DFT results

According to r2SCAN, Fe3Co2Ni in P-3m1 has a net magnetization of 2.24 μB per atom.